AlInO$_{3}$ (R3c, rhombohedral) by PBEsol -> lowest optical phonon at the zone centre (negative if imaginary) 144.8 cm⁻¹, mean electronic relative permittivity 4.213, long-wavelength refractive index (mean over directions) 2.053, birefringence (extraordinary less ordinary index) -0.064
LuAlO$_{3}$ (P6$_{3}$/mmc, hexagonal) by PBEsol -> lowest optical phonon at the zone centre (negative if imaginary) 79.22 cm⁻¹, mean electronic relative permittivity 3.901, long-wavelength refractive index (mean over directions) 1.975, birefringence (extraordinary less ordinary index) -0.057 [experiment: LuAlO3 (Pnma): refractive index 1.94 (single crystal, at 365 nm, Ce-activated)]
NiCuAl$_{2}$ (P4/mmm, tetragonal), ε$_{biax}$ = -1.5% in the (110) plane by MACE-MPA-0 (machine-learned potential) -> lowest optical phonon at the zone centre (negative if imaginary) 133.9 cm⁻¹
Cd$_{2}$SeTe (P3m1, trigonal), ε$_{biax}$ = +3% in the (0001) plane by PBE -> lowest optical phonon at the zone centre (negative if imaginary) 30.01 cm⁻¹
FeSi2 (P4/mmm) by MACE-MPA-0 (machine-learned potential) -> lowest optical phonon at the zone centre (negative if imaginary) 228.8 cm⁻¹
In$_{3}$Au$_{2}$CuSn$_{6}$ (P$\bar{3}$m1, trigonal) by PET-OMat-S (machine-learned potential) -> lowest optical phonon at the zone centre (negative if imaginary) 21.01 cm⁻¹
CuCa2GaSe4 (I-42m) by PBEsol+D3(BJ) -> lowest optical phonon at the zone centre (negative if imaginary) 38.40 cm⁻¹
ZnSiN$_{2}$ (P3m1, trigonal), +3.6% biaxial strain in (0001), no Poisson relaxation by PBEsol -> lowest optical phonon at the zone centre (negative if imaginary) 167.9 cm⁻¹
CdHg$_{2}$STe$_{2}$ (P3m1, trigonal) by Stillinger-Weber (force field) -> lowest optical phonon at the zone centre (negative if imaginary) 35.33 cm⁻¹
Al$_{2}$PSb (R3m, rhombohedral), ε$_{biax}$ = -2.4% in the (11$\bar{2}$0) plane by PET-OMAD-S (machine-learned potential) -> lowest optical phonon at the zone centre (negative if imaginary) 60.91 cm⁻¹
Pb$_{2}$ZrSnO$_{6}$ (P4/mmm, tetragonal) by SevenNet-0 (machine-learned potential) -> lowest optical phonon at the zone centre (negative if imaginary) -120.4 cm⁻¹
GeBi2S2Te2 (I-4m2) by PBE -> lowest optical phonon at the zone centre (negative if imaginary) -157.2 cm⁻¹
SnSi$_{4}$Ge$_{5}$ (I$\bar{4}$, tetragonal) by GFN1-xTB (tight binding) -> lowest optical phonon at the zone centre (negative if imaginary) 72.40 cm⁻¹
WSiC$_{2}$ (P3m1, trigonal) by PET-OMat-S (machine-learned potential) -> lowest optical phonon at the zone centre (negative if imaginary) 143.5 cm⁻¹
TaWSi$_{2}$ (P4/mmm, tetragonal) by MACE-MPA-0 (machine-learned potential) -> lowest optical phonon at the zone centre (negative if imaginary) -157.1 cm⁻¹
TiSiO$_{4}$ (Cmmm, orthorhombic) by PBE (remark: doubtful) -> lowest optical phonon at the zone centre (negative if imaginary) 25.85 cm⁻¹, mean electronic relative permittivity 5.748, long-wavelength refractive index (mean over directions) 2.398
RhAl$_{3}$ (Pm$\bar{3}$m, cubic), under uniaxial strain of +1% in the [111] direction by PBEsol -> lowest optical phonon at the zone centre (negative if imaginary) 125.1 cm⁻¹
In$_{4}$Sb$_{3}$P (P$\bar{4}$3m, cubic), under uniaxial strain of -0.75% in the [110] direction by MACE-MPA-0+D3(BJ) (machine-learned potential) -> lowest optical phonon at the zone centre (negative if imaginary) 38.32 cm⁻¹
HfW$_{2}$Mo$_{3}$N$_{6}$ (P$\bar{3}$m1, trigonal) by PET-OMAD-S (machine-learned potential) -> lowest optical phonon at the zone centre (negative if imaginary) 77.31 cm⁻¹
WC-type NbN (P$\bar{6}$m2, hexagonal) by PET-OMat-S (machine-learned potential) -> lowest optical phonon at the zone centre (negative if imaginary) 520.4 cm⁻¹
Ga$_{2}$PAs (R3m, rhombohedral), with the lattice vectors of In$_{2}$PAs by SevenNet-0+D3(BJ) (machine-learned potential) -> lowest optical phonon at the zone centre (negative if imaginary) 81.72 cm⁻¹
hcp Rh (P63/mmc), at 1.5 GPa by PET-OMat-S (machine-learned potential) -> lowest optical phonon at the zone centre (negative if imaginary) 131.1 cm⁻¹
tetragonal BaTiO$_{3}$, ε$_{biax}$ = +2% in the (001) plane by PET-OMat-S (machine-learned potential) -> lowest optical phonon at the zone centre (negative if imaginary) -248.1 cm⁻¹
TeSe$_{3}$ (P4/mmm, tetragonal), under uniaxial strain of +0.8% in the [001] direction by PET-OMAD-S (machine-learned potential) -> lowest optical phonon at the zone centre (negative if imaginary) 62.64 cm⁻¹
CdSnO$_{3}$ (R32, rhombohedral) by SevenNet-l3i5 (machine-learned potential) -> lowest optical phonon at the zone centre (negative if imaginary) 69.46 cm⁻¹
PbZnTe$_{2}$ (P3m1, trigonal) by PBE+D3 -> lowest optical phonon at the zone centre (negative if imaginary) -31.61 cm⁻¹
RbKNb$_{2}$O$_{6}$ (P4/mmm, tetragonal) by SevenNet-l3i5 (machine-learned potential) -> lowest optical phonon at the zone centre (negative if imaginary) -240.9 cm⁻¹
MgZn$_{3}$O$_{4}$ (P3m1, trigonal), under uniaxial strain of +4.5% in the [0001] direction by PBEsol -> lowest optical phonon at the zone centre (negative if imaginary) 73.12 cm⁻¹
Ti2CoCu (P4/mmm) by PBEsol -> lowest optical phonon at the zone centre (negative if imaginary) 102.1 cm⁻¹
HfSiC$_{2}$ (R3m, rhombohedral), under uniaxial strain of +0.5% in the [1$\bar{1}$00] direction by PBE -> lowest optical phonon at the zone centre (negative if imaginary) 131.1 cm⁻¹, mean electronic relative permittivity 11.82, long-wavelength refractive index (mean over directions) 3.438
ZnV$_{2}$Se$_{4}$ (Fd$\bar{3}$m, cubic) by MACE-MPA-0 (machine-learned potential) -> lowest optical phonon at the zone centre (negative if imaginary) -54.14 cm⁻¹
wurtzite GaSb (P63mc) by PBE -> lowest optical phonon at the zone centre (negative if imaginary) 38.80 cm⁻¹